[RPBE] interstitial O at the asymmetric 104° grain boundary (2 -3 5)/(-1 0 -1) in MnP-type NiSi, site ranked 80 of 156 from the most stable by a learned potential, 0.79 solute atoms per nm² (remark: not checked against measurements; may depend on the cell's size): E(segregated) − E(most stable site in bulk NiSi) = -0.31 eV